DFT results

With HSE06 ΔSCF on r²SCAN+rVV10 geometries, we obtain for a surface Ti atom (bonded to 5 O, and to O of the adsorbate; 1.5 Å below the adsorbate-free surface's top heavy atom) beside the adsorbed product of the step O-Ti(OEt)3* + H2O → O-Ti(OH)(OEt)2* + EtOH (earlier: Ti(OEt)4 monomer binds at O-H and loses OEt as EtOH) on hydroxylated anatase TiO2(001), with 4.7 terminal OH per nm² (coverage 0.78 per nm²) (remark: its lab check passed, but had no case like this; the real surface's full reconstruction is left out; the product may have lower forms; less sure for a transition metal in a compound) a core-level Ti 2p3/2 binding-energy shift (relative to the substrate's own line) of -0.16 eV.
With RPBE ΔSCF on r²SCAN+rVV10 geometries, we obtain for a Ti atom (in Cl3Ti; bonded to 3 Cl, and to 3 O of the surface) of the adsorbed product of the step O-H* + TiCl4 → O-TiCl3* + HCl on TiN(111) with a complete O monolayer at the would-be N positions and 1/3 ML of H bound to O (coverage 1.08 per nm²) (remark: its lab check passed, but had no case like this; an idealized termination; the product may have lower forms; less sure for a transition metal in a compound) a core-level Ti 2p3/2 binding-energy shift (relative to the substrate's own line) of 1.26 eV.